* Ti2Nb5Mo in I4/mmm, tantalum replacing niobium (Ta_Nb) (14-fold site), 1/20 substitution: MS0 electronic DOS in a window of about ±0.4 eV centered on the Fermi energy 1.421 states/eV per atom
* Ti6Bi2N in P-3m1: HSE06 electronic DOS in a window of about ±0.4 eV centered on the Fermi energy 0.657 states/eV per atom
* FeOsAl4 in Pmc2_1: HSE06 electronic DOS in a window of about ±0.4 eV centered on the Fermi energy 0.214 states/eV per atom, DOS spin polarization near E_F 22.30 %, highest spin magnetic moment among all atomic sites 2.505 Bohr magnetons
* Ti2AgCu3 in P3m1, palladium replacing silver (Pd_Ag), 1/9 substitution: r²SCAN (remark: doubtful: the cell may not be fully relaxed) electronic DOS in a window of about ±0.4 eV centered on the Fermi energy 0.745 states/eV per atom
* SrPdPb3 in Fmm2: r²SCAN electronic DOS in a window of about ±0.4 eV centered on the Fermi energy 0.367 states/eV per atom
* Ni4GeSi in P4mm, neutral Ni vacancy (5-fold site), 24-atom cell: GGA-PBEsol electronic DOS in a window of about ±0.4 eV centered on the Fermi energy 0.323 states/eV per atom
* Ti4CrGe3 in I4/mcm: HSE06 electronic DOS in a window of about ±0.4 eV centered on the Fermi energy 0.416 states/eV per atom
* TiMoPd in P4/nmm: LDA electronic DOS in a window of about ±0.4 eV centered on the Fermi energy 0.686 states/eV per atom
* Sc5As4S in I4/m, Sb substituting for As, 1 in 16: optB88-vdW electronic DOS in a window of about ±0.4 eV centered on the Fermi energy 0.265 states/eV per atom
* Ba2AgO3 in Immm, Pb substituting for Ag, 11.1% Pb: r²SCAN-L electronic DOS in a window of about ±0.4 eV centered on the Fermi energy 0.112 states/eV per atom
* Cu14InGa in P4/mmm, neutral Cu vacancy (site 3 of 5), 32-atom cell: WC electronic DOS in a window of about ±0.4 eV centered on the Fermi energy 0.292 states/eV per atom
* La3In5 in Cmcm, Ga substituting for In (site 2 of 3), 10% Ga: r²SCAN+SOC electronic DOS in a window of about ±0.4 eV centered on the Fermi energy 0.692 states/eV per atom
* hcp Al, lithium on a lattice site (Li_Al), Li doping level: 4.17%: r²SCAN electronic DOS in a window of about ±0.4 eV centered on the Fermi energy 0.392 states/eV per atom
* CaPdBi in Pnma: BEEF-vdW electronic DOS in a window of about ±0.4 eV centered on the Fermi energy 0.469 states/eV per atom
* Ge3Sb2Se2Te4 in Cm, neutral selenium-on-antimony antisite defect (Se_Sb) (site 2 of 2), calculated in a cell of 33 atoms: rVV10 electronic DOS in a window of about ±0.4 eV centered on the Fermi energy 0.272 states/eV per atom
* Rh3NiAl4 in P4/mmm, cobalt replacing rhodium (Co_Rh) (14-fold site), 1/12 substitution: r²SCAN electronic DOS in a window of about ±0.4 eV centered on the Fermi energy 0.362 states/eV per atom
* Zr5GaSn2 in I4/mcm: GGA-PBEsol electronic DOS in a window of about ±0.4 eV centered on the Fermi energy 0.950 states/eV per atom, G_H 58.96 GPa, E_Hill 151.6 GPa, elastic constant C11 223.9 GPa, elastic constant C12 87.58 GPa, elastic constant C13 67.38 GPa
* Ti3Ni2Au3 in P-62m, mercury replacing gold (Hg_Au), 1/9 substitution: rev-vdW-DF2 electronic DOS in a window of about ±0.4 eV centered on the Fermi energy 0.934 states/eV per atom
* L12 TiIr3, molybdenum replacing titanium (Mo_Ti), 1/8 substitution: TM electronic DOS in a window of about ±0.4 eV centered on the Fermi energy 0.651 states/eV per atom
* TaTi3C4 in Cmmm, neutral tantalum vacancy (V_Ta), calculated in a cell of 48 atoms: MS-PBEl electronic DOS in a window of about ±0.4 eV centered on the Fermi energy 0.214 states/eV per atom
* ordered Na0.625Li0.375 in Im-3m, bismuth replacing sodium (Bi_Na) (next to 8 Na), 1/20 substitution: HSE12s electronic DOS in a window of about ±0.4 eV centered on the Fermi energy 0.398 states/eV per atom
* YZr2Ga9 in P4/mmm, neutral zirconium vacancy (V_Zr), calculated in a cell of 24 atoms: r²SCAN+SOC (remark: doubtful) electronic DOS in a window of about ±0.4 eV centered on the Fermi energy 0.350 states/eV per atom
* Y2Pt in Pnma, silver replacing platinum (Ag_Pt), 1/8 substitution: HSE06 electronic DOS in a window of about ±0.4 eV centered on the Fermi energy 0.764 states/eV per atom
* ordered RuGe0.5Sn0.5 in P4/mmm: HSE03 electronic DOS in a window of about ±0.4 eV centered on the Fermi energy 0.194 states/eV per atom